Computed values

At the DFT (PBEsol) level, TlAlPAs (P3m1, No. 156) shows an arithmetic mean of the Voigt and Reuss shear moduli of 29.54 GPa, a Young's modulus (Voigt–Reuss–Hill average) of 76.57 GPa, a stiffness matrix element C11 of 104.7 GPa, a stiffness matrix element C12 of 46.40 GPa, a stiffness matrix element C13 of 33.47 GPa and a stiffness matrix element C33 of 127.7 GPa.

At the r2SCAN meta-GGA level, MgCd2S3 (P-3m1, No. 164) ((0001)-plane biaxial strain: +4.5%) shows an elastic strain energy of 33.98 meV/atom and a mean biaxial stress (tension positive) of 5.891 GPa.

According to DFT (PBEsol), FeSi-type ruthenium monosilicide ((111) in-plane biaxial strain of -3%, no out-of-plane cell relaxation) (remark: without LO-TO splitting) has a maximum zone-center phonon frequency (no LO-TO splitting) of 486 cm⁻¹.

According to PET-OMat-S+D3(BJ) (machine-learned potential), Sc2GaAlN4 (C2/m) (at 4 GPa) has an average volume per atom of 9.9 Å3/atom.

According to r2SCAN meta-GGA, RhAsSe (P2_13, No. 198) ((111)-plane biaxial strain: -1.5%) has an elastic strain energy of 6.915 meV/atom and a mean biaxial stress (tension positive) of -4.284 GPa.

At the r2SCAN meta-GGA level, Rb2LuGaBr5Cl (P1) (remark: doubtful) shows a m_e* of 0.58 m0.

According to PBEsol+D3(BJ), Te5Se3O16 (Pm, No. 6) has a m_e* of 0.83 m0.

At the DFT (PBEsol) level, Sc2MoAl2Ga (C2/m) (remark: without LO-TO splitting) shows a maximum zone-center phonon frequency (no LO-TO splitting) of 433 cm⁻¹.

According to vdW-DF3-opt2, NaGaGeSe2S2 (C2, No. 5) has a m_e* of 0.35 m0.

According to SevenNet-l3i5+D3(BJ) (machine-learned potential), Pb2HfTiO6 (Imm2, No. 44) (under 12 GPa pressure) has a lowest zone-center optical phonon frequency (negative if imaginary) of 44.12 cm⁻¹.

At the DFT (PBEsol) level, Ir3CuAl4 (P4/mmm, No. 123) shows an average volume per atom of 13.3 Å3/atom.

At the HSE06 hybrid DFT level, Fe2BiSbO8 (Immm) (+1.6% uniaxial strain along [100]) shows an average Poisson strain of -0.604 %.

According to Stillinger-Weber (force field), Hg5STe4 (R3m, No. 160) has a lowest zone-center optical phonon frequency (negative if imaginary) of 22.14 cm⁻¹.

According to HSE06 hybrid DFT, L1₁-ordered PtCu (under 3 GPa pressure) has an electronic density of states near the Fermi level (within about 0.2 eV) of 0.293 states/eV per atom and a Fermi-surface average of v_F of 10.71 10⁵ m/s.

According to HSE06 hybrid DFT, Ge3Sb2SeTe5 (R3m, No. 160) has a computed bandgap energy of 0.00 eV.

In experiments on ZnGa2Se4 (I-4), the density is 5.21 g/cm³ (defect chalcopyrite, structure type marked uncertain) and a = 5.496, c = 10.99 Å (defect chalcopyrite, 298 K, structure assignment uncertain). At the r2SCAN meta-GGA level, defect chalcopyrite ZnGa2Se4 (I-4) shows a ρ_calc of 5.103 g/cm3, an average nearest-neighbour interatomic distance of 2.428 Å, an a-axis length of 5.567 Å, a cell parameter along the c axis of 10.94 Å and a mean distance between the gallium site and the 4 closest atoms of 2.422 Å.